DFT results

| crystal | case | method | remark | vacuum level of the positively polarized surface relative to the negatively polarized surface [eV] |
|---|---|---|---|---|
| a free-standing (011) film of 8 cation layers cut from polar orthorhombic (Pca21) HfO2 | polar axis c, with 1 HF taken up on each face per 37 Å² cell | r2SCAN on r2SCAN+rVV10 geometries | not checked against measurements; it may have no barrier to the lower form; sensitive to the arrangement of H; only metastable | -2.26 |
| free-standing (011) slab of polar orthorhombic (Pca21) ZrO2 with 8 cation layers | P ∥ c, F⁻(ads) on the P+ face and H⁺(ads) on the P− face, 1 of each per 38 Å² cell | r2SCAN+rVV10 | not checked against measurements; sensitive to the arrangement of H | 2.37 |